Calculated properties

When ordered In0.4Al0.6As0.2Sb0.8 (Cm, No. 8) is calculated with PET-OMat-S+D3(BJ) (machine-learned potential) (remark: without LO-TO splitting), the top optical phonon is 343 cm⁻¹.
When Ag3PSe4 (P-43m) is calculated with PET-MAD-S 1.6 (machine-learned potential), the volume is 25 Å³ per atom.
We ran hybrid DFT (HSE06) on LaB2C (R-3m, No. 166) and found that its energy of formation is -0.5 eV per atom.
We ran DFT-PBEsol on Ba4Bi2S (I4/mmm, No. 139) and found that its theoretical band gap is 0.5 eV.
When WSn2S5Se (Cm, No. 8) is calculated with r2SCAN+rVV10, the density of states within about 0.2 eV of the Fermi level is 0.215 states/eV per atom.
We ran HSE06+D3 on As2SSe2 (R-3m, No. 166) (+1.2% uniaxial strain parallel to [11-20]) and found that its theoretical smallest direct gap is 0.909 eV, its energy relative to the unstrained cell is 1.087 meV/atom and its uniaxial stress, positive in tension is 1.365 GPa.
When YCuZnIn2 (I4mm, No. 107) (at the lattice parameters of YCuZnAl2) is calculated with DFT (LDA), the density of states within about 0.2 eV of the Fermi level is 0.379 states/eV per atom.
We ran optB88-vdW on PtSSe (P3m1) (+1% uniaxial strain along [11-20], other dimensions held) (remark: doubtful: the gap is so narrow that the bands may be crossed or inverted) and found that its theoretical band gap is 0.1 eV.
We ran PBEsol+D3(BJ) on C4H5BrClN3 (P-1, No. 2) (1.5 GPa) (remark: doubtful) and found that its mean electron mass is 4.77 electron masses.
We ran rev-vdW-DF2 on MoVS4 (R3m, No. 160) and found that its net moment is 0.1 μB per atom.
We ran DFT-PBEsol on ScMn3S4 (R-3m, No. 166) and found that its density of states within about 0.4 eV of the Fermi level is 0.446 states/eV per atom and its largest spin moment on one atom is 3.854 μB.
We ran MACE-MPA-0 (machine-learned potential) on Pd2GeSi (Pmc21) and found that its energy of formation is -0.5 eV per atom.
We ran DFT (LDA) on NaBrF (I4/mmm, No. 139) (at the lattice parameters of NaClF) and found that its theoretical band gap is 0.4 eV.
When Ba3AsClBr2 (P4/mmm, No. 123) (at the lattice parameters of Sr3AsClBr2) is calculated with hybrid DFT (HSE06), the theoretical smallest direct gap is 1.062 eV.
When Sn3Cd2S5 (R3m, No. 160) is calculated with r2SCAN+rVV10, the energy of formation is -0.6 eV per atom.
When In4P2BiSb (Pm) (Pm order with 50% unlike pairs) is calculated with LAK (remark: doubtful: it includes the strain energy of another functional's geometry), the energy relative to the Pmm2 order is 0.571 meV/atom.
We ran MEAM (force field) on V3Ni (Pm-3n) (-2% uniaxial strain along [111]) and found that its energy relative to the unstrained cell is 1.336 meV/atom and its uniaxial stress, positive in tension is -1.559 GPa.
When PtCoCu6 (P4/mmm, No. 123) (biaxially strained by +0.8% in the (001) plane) is calculated with PET-OMat-S (machine-learned potential), the volume is 12 Å³ per atom.
We ran PET-MAD-S 1.6+D3(BJ) (machine-learned potential) on CsCdInCl6 (P312, No. 149) and found that its bulk modulus is 19 GPa.
When AgCuBi (I4/mmm, No. 139) (at the lattice parameters of AgCuSn) is calculated with DFT-PBEsol, the density of states within about 0.2 eV of the Fermi level is 0.387 states/eV per atom.
We ran HISS on Rb3MnCl5 (I4/mcm, No. 140) and found that its bulk modulus is 13 GPa.
When HgGa4P4Te (R3m, No. 160) is calculated with MACE-MPA-0 (machine-learned potential), the bulk modulus is 68 GPa.
When MgAg2GeS4 (I-42m, No. 121) is calculated with DFT-PBEsol, the theoretical band gap is 0.7 eV.
When NbTi2SSe5 (P3m1, No. 156) (biaxially strained by +2% in the (0001) plane) is calculated with r2SCAN+rVV10, the density of states within about 0.2 eV of the Fermi level is 0.441 states/eV per atom, the energy relative to the unstrained cell is 7.575 meV/atom and the mean in-plane stress, positive in tension is 2.920 GPa.